When NiIrO4 in #65 is calculated with r2SCAN+DMFT at 600 K, the relative change in resistivity for a tenfold reduction in the assumed scattering rate is 62 %.
We ran r2SCAN+DMFT at 600 K with a fixed double counting on CoZn3 in P-6m2 (double counting: fixed, bands: r2scan, kelvin: 600) and found that its relative change in resistivity for a tenfold reduction in the assumed scattering rate is 80 %.
When V4O5 in #87 (double counting: following, bands: pbesol, kelvin: 600) is calculated with PBEsol+DMFT at 600 K, the relative change in resistivity for a tenfold reduction in the assumed scattering rate is 7 %, the S²σ (paramagnetic, DMFT, T = 600 K) is 6.0 μW/(cm K²) and the κe(600 K) from paramagnetic DMFT is 3.6 W/m·K.
We ran r2SCAN+DMFT at 600 K with a fixed double counting on MnCu7 in C2/m and found that its relative change in resistivity for a tenfold reduction in the assumed scattering rate is 11 %, its S²σ (paramagnetic, DMFT, T = 600 K) is 4.0 μW/(cm K²) and its κe(600 K) from paramagnetic DMFT is 22.0 W/m·K.
We ran r2SCAN+DMFT at 600 K on Ni12O13 in #148 (double counting: following, bands: r2scan, kelvin: 600) and found that its relative change in resistivity for a tenfold reduction in the assumed scattering rate is 7 %, its S²σ (paramagnetic, DMFT, T = 600 K) is 8.1 μW/(cm K²) and its κe(600 K) from paramagnetic DMFT is 2.5 W/m·K.
We ran r2SCAN+DMFT at 600 K with a fixed double counting on K3Ba4Mn12Ga4As16 in #164 (double counting: fixed, bands: r2scan, kelvin: 600) and found that its relative change in resistivity for a tenfold reduction in the assumed scattering rate is 9 %, its S²σ (paramagnetic, DMFT, T = 600 K) is 4.9 μW/(cm K²) and its κe(600 K) from paramagnetic DMFT is 0.7 W/m·K.
When 6H-BaRuO3 in P63/mmc is calculated with r2SCAN+DMFT at 600 K, the relative change in resistivity for a tenfold reduction in the assumed scattering rate is 20 % and the κe(600 K) from paramagnetic DMFT is 4.1 W/m·K.
When Mg2MnCu3Sb2As in Imm2 (double counting: fixed, bands: r2scan, kelvin: 600) is calculated with r2SCAN+DMFT at 600 K with a fixed double counting, the relative change in resistivity for a tenfold reduction in the assumed scattering rate is 33 % and the κe(600 K) from paramagnetic DMFT is 4.9 W/m·K.
We ran r2SCAN+DMFT at 600 K with a fixed double counting on Heusler Ru2MnGe (double counting: fixed, bands: r2scan, kelvin: 600) and found that its relative change in resistivity for a tenfold reduction in the assumed scattering rate is 7 %, its S²σ (paramagnetic, DMFT, T = 600 K) is 1.3 μW/(cm K²) and its κe(600 K) from paramagnetic DMFT is 8.8 W/m·K.
When LiBa4CrRe2O12 in #166 (double counting: following, bands: r2scan, kelvin: 600) is calculated with r2SCAN+DMFT at 600 K, the relative change in resistivity for a tenfold reduction in the assumed scattering rate is 57 %.
We ran r2SCAN+DMFT at 600 K with a fixed double counting on Fe2NiSi in F-43m (double counting: fixed, bands: r2scan, kelvin: 600) and found that its relative change in resistivity for a tenfold reduction in the assumed scattering rate is 1 %, its S²σ (paramagnetic, DMFT, T = 600 K) is 3.6 μW/(cm K²) and its κe(600 K) from paramagnetic DMFT is 9.5 W/m·K.
We ran r2SCAN+DMFT at 600 K with a fixed double counting on ThMn3NiP12 in #148 (double counting: fixed, bands: r2scan, kelvin: 600) and found that its relative change in resistivity for a tenfold reduction in the assumed scattering rate is 56 %.
When Ta9Fe21Al10 in #123 is calculated with r2SCAN+DMFT at 600 K with a fixed double counting, the relative change in resistivity for a tenfold reduction in the assumed scattering rate is 8 % and the κe(600 K) from paramagnetic DMFT is 0.7 W/m·K.
We ran r2SCAN+DMFT at 600 K with a fixed double counting on Mg2RuIrO6 in R3 (double counting: fixed, bands: r2scan, kelvin: 600) and found that its relative change in resistivity for a tenfold reduction in the assumed scattering rate is 24 %, its S²σ (paramagnetic, DMFT, T = 600 K) is 1.3 μW/(cm K²) and its κe(600 K) from paramagnetic DMFT is 5.2 W/m·K.
We ran r2SCAN+DMFT at 600 K with a fixed double counting on Fe2GeN3 in #36 (double counting: fixed, bands: r2scan, kelvin: 600) and found that its relative change in resistivity for a tenfold reduction in the assumed scattering rate is 4 % and its κe(600 K) from paramagnetic DMFT is 6.2 W/m·K.
We ran r2SCAN+DMFT at 600 K with a fixed double counting on Mn8FeGe7N16 in I-4 (double counting: fixed, bands: r2scan, kelvin: 600) and found that its relative change in resistivity for a tenfold reduction in the assumed scattering rate is 28 %, its S²σ (paramagnetic, DMFT, T = 600 K) is 0.0 μW/(cm K²) and its κe(600 K) from paramagnetic DMFT is 0.4 W/m·K.
We ran r2SCAN+DMFT at 600 K on Ni14O15 in I4/m (double counting: following, bands: r2scan, kelvin: 600) and found that its relative change in resistivity for a tenfold reduction in the assumed scattering rate is 5 %, its S²σ (paramagnetic, DMFT, T = 600 K) is 9.4 μW/(cm K²) and its κe(600 K) from paramagnetic DMFT is 2.2 W/m·K.
We ran r2SCAN+DMFT at 600 K with a fixed double counting on CrGe5Te6Se in R3m (double counting: fixed, bands: r2scan, kelvin: 600) and found that its relative change in resistivity for a tenfold reduction in the assumed scattering rate is 83 %.
When Mn5Fe2 in C2/c is calculated with r2SCAN+DMFT at 600 K with a fixed double counting, the relative change in resistivity for a tenfold reduction in the assumed scattering rate is 4 %, the S²σ (paramagnetic, DMFT, T = 600 K) is 0.0 μW/(cm K²) and the κe(600 K) from paramagnetic DMFT is 14.0 W/m·K.
We ran r2SCAN+DMFT at 600 K with a fixed double counting on Fe3Co2Ir3 in #99 and found that its relative change in resistivity for a tenfold reduction in the assumed scattering rate is 14 %, its S²σ (paramagnetic, DMFT, T = 600 K) is 0.0 μW/(cm K²) and its κe (DMFT, 600 K) is 23.7 W/m·K.